With HSE06 on r²SCAN geometries, we obtain for an extra Co atom in amorphous SiOₓ with x = 1.5 (0 charge state, average over supercells) (remark: not checked against measurements; the glass is a bond-switching model) an E$_m$ for migration 10 Å away from the lowest-energy site of 1.54 eV.